* orthorhombic TiFeSi(010) surface (#62), 3.9 Å thick film: r2SCAN density of states within about 0.2 eV of the Fermi level 0.797 states/eV per atom
* hexagonal V4AuSiC2(11-20) surface (#187), 5.8 Å thick film: vdW-DF-C09 density of states within about 0.2 eV of the Fermi level 0.907 states/eV per atom
* BaSr2In3, film with its surfaces parallel to the (101) planes, ≈8-Å-thick layer, film plane {310} in the underlying cubic frame, outermost In exchanged for Ga: HSE12s density of states within about 0.2 eV of the Fermi level 0.564 states/eV per atom
* Mg5Y (P4/mmm), (101) surface, 13.3 Å film: r2SCAN density of states within about 0.2 eV of the Fermi level 0.693 states/eV per atom